clean α-Al2O3(0001) surface, ordered monolayer of the thiol C10H5F17S (R-SH → RS* + H*, R = 1H,1H,2H,2H-perfluorodecyl, H* on a surface anion), Γ = 2.04 molecules nm⁻², 2/cell by r2SCAN+rVV10 on rev-vdW-DF2 geometries (remark: not checked against measurements; a surface atom has sunk, which raises the work function, and another form may be as low) -> reaction energy per molecule (from the uncoated surface and the gas, negative if favourable) -2.88 eV
bare Cu(111) substrate, ordered monolayer of the alkyne C12H5F17 (R-C≡CH → RCC* + ½ H2, R = 1H,1H,2H,2H-perfluorodecyl), Γ = 3.64 molecules nm⁻², 2/cell by BEEF-vdW on rev-vdW-DF2 geometries (remark: not checked against measurements) -> reaction energy per molecule (from the uncoated surface and the gas, negative if favourable) -1.06 eV, work function of the uncoated surface 4.97 eV